compound & symmetry & method & remark & highest-frequency Γ mode without LO–TO splitting [cm⁻¹] \\
\hline
Mg2 Y1 & I4/mmm & r²SCAN & without LO-TO splitting & 236 \\
Ga1 La2 Ni1 & P4/mmm & PBEsol & without LO-TO splitting & 130 \\
N3 Ta2 W1 & Amm2 & SevenNet-0 (machine-learned potential) & without LO-TO splitting & 489 \\
BeCuAlSe3 & Cm & r²SCAN & without LO-TO splitting & 513 \\